Formula; Symmetry; Case; Theory; Result
rock-salt InSb; Fm3̄m; +1.5% biaxial strain in the (001) plane, other dimensions held; PBEsol; frequency of the lowest Γ-point optical mode (negative values denote imaginary frequencies) 91.23 1/cm
intermetallic WCu; P4/mmm; -3% biaxial strain in the (001) plane; PBEsol; frequency of the lowest Γ-point optical mode (negative values denote imaginary frequencies) 150.0 1/cm
Si₂N₂O; Cmc2₁; -; PBEsol; "frequency of the lowest Γ-point optical mode (negative values denote imaginary frequencies) 175.4 1/cm; average high-frequency dielectric constant 3.392"
GaAl₃N₄ (gallium aluminum nitride); P4̄m2; at 10 GPa; PBEsol; "frequency of the lowest Γ-point optical mode (negative values denote imaginary frequencies) 183.8 1/cm; average high-frequency dielectric constant 4.789; n_avg (long-wavelength limit, mean over directions) 2.188; birefringence (n_e − n_o) 0.001"
NbSi5C6; P3m1; -; PET-OMat-S (machine-learned potential); frequency of the lowest Γ-point optical mode (negative values denote imaginary frequencies) 80.38 1/cm
Ca2TiSnO6; P4/mmm; -; PET-OMat-S (machine-learned potential); frequency of the lowest Γ-point optical mode (negative values denote imaginary frequencies) -169.8 1/cm
NaTl-type LiCd; Fd3̄m; -; PBEsol; frequency of the lowest Γ-point optical mode (negative values denote imaginary frequencies) 123.1 1/cm
Ag3Bi; Pm-3m; -; PBE; frequency of the lowest Γ-point optical mode (negative values denote imaginary frequencies) 57.64 1/cm